r2SCAN+rVV10 run on hydroxylated m-ZrO2(-111), bridging OH coverage 4.5 nm⁻², H2O adsorbed on a full inhibitor layer of butanal (bound by butanal + H* → C4H9O*; 3.0 per nm²), simulation cell cross-section 1.33 nm² finished: supercell dipole moment change due to adsorption, positive when the positive end points to the vacuum = 0.06 e Å, zero-point energy correction to the adsorption energy = 0.12 eV, molar entropy of adsorption (harmonic) at 250 °C and 1 bar = -159 J/(mol K)
r2SCAN+rVV10 run on amorphous WO3 with 4.1 OH per nm² (a model of tungsten's native oxide), butanal adsorbed, 1.46 nm² cell (remark: one patch of a glass that a learned potential made) finished: supercell dipole moment change due to adsorption, positive when the positive end points to the vacuum = 0.48 e Å, zero-point energy correction to the adsorption energy = 0.06 eV, molar entropy of adsorption (harmonic) at 250 °C and 1 bar = -174 J/(mol K)
r2SCAN+rVV10 run on amorphous Si3N4 film surface with NH2 and NH site densities of 4.3 and 4.3 nm⁻², respectively, H2O adsorbed on a full inhibitor layer of benzenethiol (bound by PhSH + NH2* → C6H5S* + NH3; 3.4 per nm²), simulation cell cross-section 1.16 nm² (remark: one patch of a glass that a learned potential made; the slab has a lower form) finished: supercell dipole moment change due to adsorption, positive when the positive end points to the vacuum = 0.07 e Å, zero-point energy correction to the adsorption energy = 0.09 eV, molar entropy of adsorption (harmonic) at 250 °C and 1 bar = -146 J/(mol K)
r2SCAN+rVV10 run on amorphous Al2O3 with 7.2 OH per nm², (dimethylamino)trimethylsilane adsorbed, 1.11 nm² cell (remark: one patch of a glass that a learned potential made; the slab has a lower form) finished: supercell dipole moment change due to adsorption, positive when the positive end points to the vacuum = 0.49 e Å, zero-point energy correction to the adsorption energy = 0.13 eV, molar entropy of adsorption (harmonic) at 250 °C and 1 bar = -229 J/(mol K)
r2SCAN+rVV10 run on methylated a-SiO2 (SiOCH model) with 2.8 Si-CH3 and 1.4 OH per nm², HfCl4 adsorbed, simulation cell cross-section 1.45 nm² (remark: one patch of a glass that a learned potential made; the slab may have a lower form) finished: supercell dipole moment change due to adsorption, positive when the positive end points to the vacuum = -0.83 e Å, zero-point energy correction to the adsorption energy = 0.01 eV, molar entropy of adsorption (harmonic) at 250 °C and 1 bar = -170 J/(mol K)
r2SCAN+rVV10 run on bare Mo(110), bis(cyclopentadienyl)ruthenium adsorbed, 1.12 nm² cell (remark: crowded by its periodic images; the adsorbed molecule has a nearly broken bond) finished: supercell dipole moment change due to adsorption, positive when the positive end points to the vacuum = 0.65 e Å, adsorbate-induced work function shift = -1.11 eV, zero-point energy correction to the adsorption energy = -0.24 eV, molar entropy of adsorption (harmonic) at 250 °C and 1 bar = -177 J/(mol K)
r2SCAN+rVV10 run on bare TiN(100) slab, HfI4 adsorbed, simulation cell cross-section 1.16 nm² finished: supercell dipole moment change due to adsorption, positive when the positive end points to the vacuum = -0.73 e Å, adsorbate-induced work function shift = 1.09 eV, zero-point energy correction to the adsorption energy = 0.03 eV, molar entropy of adsorption (harmonic) at 250 °C and 1 bar = -206 J/(mol K)
r2SCAN+rVV10 run on wurtzite CoO(0001) with 5.7 bridging OH per nm² (a model of cobalt's native oxide), MoOF4 adsorbed, 1.40 nm² cell (remark: includes a rearrangement of the surface) finished: supercell dipole moment change due to adsorption, positive when the positive end points to the vacuum = -1.02 e Å, zero-point energy correction to the adsorption energy = 0.04 eV, molar entropy of adsorption (harmonic) at 250 °C and 1 bar = -183 J/(mol K)
r2SCAN+rVV10 run on Si(100)-(2×1), with one H on each dimer atom, Mo(CO)6 adsorbed, 1.18 nm² cell finished: supercell dipole moment change due to adsorption, positive when the positive end points to the vacuum = 0.01 e Å, zero-point energy correction to the adsorption energy = 0.01 eV, molar entropy of adsorption (harmonic) at 250 °C and 1 bar = -167 J/(mol K)
r2SCAN+rVV10 run on bare amorphous HfO2, MoOCl4 adsorbed, 1.19 nm² cell (remark: one patch of a glass that a learned potential made; the adsorbed molecule has a nearly broken bond) finished: supercell dipole moment change due to adsorption, positive when the positive end points to the vacuum = -0.31 e Å, zero-point energy correction to the adsorption energy = 0.02 eV, molar entropy of adsorption (harmonic) at 250 °C and 1 bar = -186 J/(mol K)
r2SCAN+rVV10 run on bare W(110) slab, hexafluoroacetylacetone (enol) adsorbed, simulation cell cross-section 1.13 nm² finished: supercell dipole moment change due to adsorption, positive when the positive end points to the vacuum = 0.01 e Å, adsorbate-induced work function shift = -0.02 eV, zero-point energy correction to the adsorption energy = -0.05 eV, molar entropy of adsorption (harmonic) at 250 °C and 1 bar = -232 J/(mol K)
r2SCAN+rVV10 run on amorphous TiO2 with 4.1 OH per nm², carrying the product of Ru(dmbd)(CO)3 → Ru(dmbd)(CO)2* + CO, H2 adsorbed, 1.46 nm² cell (remark: one patch of a glass that a learned potential made) finished: supercell dipole moment change due to adsorption, positive when the positive end points to the vacuum = 0.13 e Å, zero-point energy correction to the adsorption energy = 0.08 eV, molar entropy of adsorption (harmonic) at 250 °C and 1 bar = -87 J/(mol K)
r2SCAN+rVV10 run on Cu2O(100) with 5.6 bridging OH per nm² (a model of copper's native oxide), H2O adsorbed on a full inhibitor layer of 3-hexyne (bound by hexyne + H* → C6H11*; 2.8 per nm²), 1.43 nm² cell finished: supercell dipole moment change due to adsorption, positive when the positive end points to the vacuum = 0.03 e Å, zero-point energy correction to the adsorption energy = 0.10 eV, molar entropy of adsorption (harmonic) at 250 °C and 1 bar = -142 J/(mol K)
r2SCAN+rVV10 run on bare Cu(111) slab, WCl5 adsorbed, simulation cell cross-section 0.88 nm² finished: supercell dipole moment change due to adsorption, positive when the positive end points to the vacuum = -0.36 e Å, adsorbate-induced work function shift = 0.78 eV, zero-point energy correction to the adsorption energy = 0.00 eV, molar entropy of adsorption (harmonic) at 250 °C and 1 bar = -187 J/(mol K)
r2SCAN+rVV10 run on a-Ta2O5 (4.7 OH/nm²), tricarbonyl(trimethylenemethane)ruthenium adsorbed, simulation cell cross-section 1.27 nm² (remark: one patch of a glass that a learned potential made; the slab has a lower form) finished: supercell dipole moment change due to adsorption, positive when the positive end points to the vacuum = -0.06 e Å, zero-point energy correction to the adsorption energy = 0.03 eV, molar entropy of adsorption (harmonic) at 250 °C and 1 bar = -183 J/(mol K)